Calculated properties

We ran r2SCAN+rVV10 on V(110) on MgAl2O4(001) (spinel structure) and found that its equilibrium interface separation deq is 1.88 angstrom.
We ran r2SCAN+rVV10 on a Pt (001)/Ca-ended CaZrO3 (010) (orthorhombic perovskite type) stack and found that its equilibrium interface separation deq is 2.32 angstrom.
We ran r2SCAN+rVV10 on a Ni (001)/S-ended Ti2SC (0001) (211 MAX type) stack and found that its equilibrium interface separation deq is 1.65 angstrom.
When a Ti (0001)/Sr-ended SrHfO3 (010) (orthorhombic perovskite type) stack is calculated with r2SCAN+rVV10, the equilibrium interface separation deq is 2.48 angstrom.
We ran r2SCAN+rVV10 on a Pt3Sn (111)/LiYF4 (101) (scheelite type) stack and found that its equilibrium interface separation deq is 2.22 angstrom.
We ran r2SCAN+rVV10 on a Re (0001)/In2O3 (0001) (corundum structure) stack and found that its equilibrium interface separation deq is 2.17 angstrom.
When a Rh (001)/SrSnO3 (001) (orthorhombic perovskite type) stack is calculated with r2SCAN+rVV10, the equilibrium interface separation deq is 1.49 angstrom.
When a Cr (110)/ScPO4 (100) (zircon type) stack is calculated with r2SCAN+rVV10, the equilibrium interface separation deq is 1.84 angstrom.